Simulation summary

Crystal, Case, Method, Remark, ¹³⁹La Fermi contact hyperfine coupling [MHz], b(¹³⁹La) (A∥ = a_iso + 2b) [MHz]
hexagonal lanthanum oxide, "Si–H defect pair (Si_{La}–H_{i}), charge +1, spin 1/2, about C1 symmetry, nucleus: La with 7 O at 2.40 to 2.85 Å, 3.84 Å from the atom with the most spin", PBEsol on HSE06 geometries, "hardly checked against measurements for such a metal; this charge is never the stable one; probably depends on the cell's size; the orbital term is left out, and may be large; the isotropic part lacks core polarization", 39.3, 10.7